DFT results

Q: What does r2SCAN+rVV10 give for an O atom (bonded to C, and to Ge of the surface; accepting an H bond from O) of intact adsorbed hexafluoroacetylacetone (enol) on bare Ge(100), with buckled dimers (p(2×2)) (coverage 0.78 per nm²)?
A: The bond length O-C is 1.35 Å, the bond length O-Ge (to the surface) is 1.89 Å, the hydrogen-bond length from H to its acceptor (accepted from O) is 2.11 Å and the height above the adsorbate-free surface's top heavy atom is 1.3 Å.

Q: What does r2SCAN+rVV10 give for an O atom (bonded to C, and to 4 Mg of the surface) of intact adsorbed Mo(CO)6 on bare MgO(100) surface (surface coverage 0.71 nm⁻²) (remark: a bond of the surface opens)?
A: The bond length O-C is 1.41 Å, the shortest bond length O-Mg (to the surface) is 2.11 Å, the longest bond length O-Mg (to the surface) is 2.35 Å and the height above the adsorbate-free surface's top heavy atom is 0.3 Å.

Q: What does r2SCAN+rVV10 give for an O atom (in C5HF6O2, which has no bond to the surface; bonded to C; accepting 2 H bonds from O; one of 2 alike) of reacted hexafluoroacetylacetone (enol) (split into C5HF6O2 (with no bond to the surface) and H (on O)) on GaN(0001), with OH on three in four of the top Ga atoms and H2O on the rest (coverage 0.95 per nm²) (remark: the slab has an unscreened polarization field; the surface is metastable, as it has a lower form; other products may be lower)?
A: The bond length O-C is 1.24 Å, the shortest hydrogen-bond length from H to its acceptor (accepted from O) is 1.69 Å and the height above the adsorbate-free surface's top heavy atom is 1.7 Å.

Task: estimate the r2SCAN+rVV10 result for an O atom (in C4H10AlO; bonded to C and Al) of reacted AlMe2(OiPr) (split into C4H10AlO (on Cu and O) and CH3 (on O)) on bare Cu2O(111) surface (surface coverage 0.81 nm⁻²) (remark: another termination may be more stable; the surface is metastable, as it has a lower form; includes a rearrangement of the slab; other products may be lower).
Answer: bond length O-C 1.39 Å, bond length O-Al 1.74 Å and height above the adsorbate-free surface's top heavy atom 1.8 Å